Calculated properties

formula	symmetry	system	functional	remark	result
Pb3ZrTi2O9	Cm, monoclinic	-	LDA	doubtful: it includes the strain energy of another functional's geometry	E_form -2.66 eV per atom
Ag2GeS3	Cc	+1.5% biaxial strain in the (001) plane	GGA-PBEsol	doubtful: the gap is so narrow that the bands may be inverted	electron effective mass 0.08 m_0
TiPtSi	Pnma, orthorhombic	-	r²SCAN	-	K0 204 GPa
CaPt2GaPb	P4/nmm, tetragonal	-	SOGGA	without LO-TO splitting	highest-frequency Γ mode without LO–TO splitting 209 1/cm
Na3SiH7	P4/mbm, tetragonal	-	PET-MAD-S 1.6 (machine-learned potential)	-	c44 14.18 GPa; polycrystalline Poisson's ratio ν (Hill average) 0.286; longitudinal sound velocity vl (polycrystalline) 5.480 km/s; polycrystalline shear wave velocity 3.000 km/s; ΘD (elastic) 455.9 K
Mg3Zn2CdS3Se3	Cm, monoclinic	-	MACE-MPA-0 (machine-learned potential)	-	E_form -1.01 eV per atom
HfZrTa4Mo2C6	Pm, monoclinic	under biaxial strain of +1.5% in the (010) plane, other dimensions fixed	HSE	-	computed Eg 0.00 eV
SrSbAsO6	P-31m, trigonal	-	r²SCAN	-	unit-cell parameter a 5.081 Å; c 10.92 Å; crystal density 5.174 g/cm³; average nearest-neighbor distance 1.990 Å